1. potassium hexafluoroarsenate (KAsF6) [C2/m], (001) surface, 12.6 Å film: r2SCAN meta-GGA EA 3.51 eV
2. O4PtSn [I4_1md], (110) surface, 4.6 Å film: r2SCAN+rVV10 EA 6.07 eV
3. GeO6ScTa [P4_2nm], (100) surface, 9.3 Å film: r2SCAN meta-GGA EA 4.92 eV
4. Bi2MgO4 [C2/m], (010) surface, 8.4 Å film: r2SCAN meta-GGA EA 2.85 eV
5. ordered AgGaS0.5Se1.5 [C2], (100) surface, 16.3 Å film: DFT (PBEsol) EA 4.99 eV
6. BaBiCdPSr [Cmc2_1], (100) surface, 9.2 Å film: vdW-DF-cx EA 2.61 eV
7. MnPt2Se6, neutral selenium antisite on the platinum site (SePt) in a sheet, 27-atom cell: r2SCAN meta-GGA EA 4.91 eV
8. silver aluminum telluride (AgAlTe2), thin (010)-oriented layer, about 9 Å thick ({110} on the underlying cubic axes), with S for the outermost Te: DFT (PBEsol) EA 4.39 eV
9. fluorite calcium fluoride, (311) surface, 11.5 Å film: r2SCAN+rVV10 EA 1.16 eV
10. ordered WS1.5Te0.5 [P2/m], isolated sheet, 2 layers: TASK EA 4.15 eV
11. neptunium tribromide (NpBr3) [P6_3/m], (0001) surface, 4.4 Å film: r2SCAN meta-GGA EA 3.72 eV
12. Mg2Cd2STe3 [Cm], (010) surface, 8.9 Å film: r2SCAN+D4 EA 3.47 eV
13. scheelite-type scandium vanadate, (001) surface, 10.6 Å film: HISS EA 4.78 eV
14. CaPS3 [C2/m], isolated sheet, 1 layer: MS-B86bl EA 3.86 eV
15. CaP2Zr [R3m], (11-20) surface, 3.8 Å film: SOGGA EA 3.78 eV
16. PtNiS4 [P2/m], sheet, 2 layers: DFT-LDA EA 5.75 eV
17. ordered Cs0.2Rb0.8F [C2/m], (010) surface, 8.0 Å film: HSE06 hybrid DFT EA 0.62 eV
18. InGa3Se4, neutral Se vacancy (site 2 of 4) in a sheet, 32-atom cell: HSE06 hybrid DFT (remark: doubtful) EA 4.45 eV
19. ordered WSe0.5Te1.5 [Pmc2_1], isolated sheet, 3 layers: r2SCAN+rVV10 (remark: doubtful) EA 3.56 eV
20. Br6Cs2MnSr [P-3m1], (10-10) surface, 13.3 Å film: HSE06 hybrid DFT EA 1.55 eV
21. strontium titanate (SrTiO3) [R-3], (10-11) surface, 17.8 Å film: DFT (PBEsol) EA 1.05 eV; vs experimental value: SrTiO3 (Pm-3m): electron affinity 3.9 eV
22. Br6Mn2Pb, iodine at the bromine position (IBr) (next to 3 Mn) in a sheet, 1 in 18: r2SCAN+rVV10 EA 3.71 eV
23. In3Al2P4As [Imm2], (010) surface, 8.1 Å film: HSE06 hybrid DFT EA 3.92 eV
24. ordered Cd0.5Zn0.5S0.75Se0.25 [R3m], (11-20) surface, 10.0 Å film: r2SCAN meta-GGA EA 3.98 eV
25. CaFNSr [R3m], (11-20) surface, 10.8 Å film: r2SCAN-L EA 1.69 eV
26. double perovskite InNbO6Sr2 [P2_1/c], (010) surface, 11.5 Å film: HSE06 hybrid DFT EA 2.50 eV
27. R-Nb2O5 [C2/m], (010) surface, 3.8 Å film: r2SCAN+D3(BJ) EA 3.76 eV; vs experimental value: Nb2O5 (phase not stated): electron affinity 4.25 eV (from conduction band minimum versus vacuum)
28. Cl3FrTl, thin (110)-oriented layer, about 8 Å thick: HSEsol EA 4.27 eV
29. aluminum telluride (Al2Te3) [Cc], (010) surface, 12.7 Å film: r2SCAN meta-GGA EA 3.88 eV
30. LaCN2F [P21/m], (110) surface, 12.6 Å film: HISS EA 1.71 eV
31. MgZn4S4Se [Imm2], (100) surface, 5.8 Å film: BEEF-vdW EA 3.85 eV
32. B3GaN3P [P3m1], (11-20) surface, 7.2 Å film: DFT (PBEsol) EA 3.93 eV